Computed values

formula & symmetry & system & theory & result \\
\hline
Zn2AuTi & - & (110)-oriented slab, roughly 9 Å in thickness, outermost Zn sites occupied by Mg & GGA-PBEsol & DOS within ~0.2 eV of EF 0.596 states/eV per atom \\
In2HfCl2Br4 & C2/m & (110) surface, 11.7 Å film & LDA & ionization potential 6.65 eV \\